DFT results

With r2SCAN on r2SCAN+rVV10 geometries, we obtain for a surface Al atom (bonded to 3 N; 0.2 Å below the surface's top heavy atom; one of 6 alike) of clean AlN(101̄0) slab a Bader charge of Al (ground state) of 2.33 e and a Bader charge of Al (with the core hole, counting its charge) of 2.50 e.
Calculations on a surface Al atom (bonded to 3 O, and to N of the adsorbate; 0.2 Å above the adsorbate-free surface's top heavy atom) beside intact adsorbed N2 on bare α-Al2O3(0001) (coverage 0.73 per nm²) with r2SCAN on r2SCAN+rVV10 geometries yield a Bader charge of Al (ground state) of 2.47 e and a Bader charge of Al (with the core hole, counting its charge) of 2.95 e.